Calculated properties

Crystal & Case & Functional & Remark & Result \\
\hline
In_i near the a-HfO$_2$/a-InGaZn$_4$O$_7$ interface & 6.0 Å into the amorphous HfO2 from interface 1, bonded to 6 O at charge +3, bonded to 1 Hf + 3 O at charge +1 & HSE06 hybrid DFT & one site in one model; one charge is only metastable; not converged with the cell's size; this method missed its lab check & thermodynamic transition level ε(+2/+1) relative to the valence band maximum of amorphous HfO$_2$ 3.22 eV; trap depth below the conduction band of amorphous HfO$_2$, +2/+1 transition 2.33 eV \\
O vacancy with added H near the amorphous HfO$_2$/amorphous Al$_2$O$_3$ interface & 0.1 Å into the amorphous Al2O3 from interface 1 & r2SCAN meta-GGA & one site in one model; a metastable level in HSE06; the glass itself may hold the carrier; the same calculation in HSE06 missed its lab check & thermodynamic transition level ε(+1/0) relative to the valence band maximum of amorphous HfO$_2$ 3.93 eV; thermodynamic transition level ε(0/-1) relative to the valence band maximum of amorphous HfO$_2$ 3.84 eV \\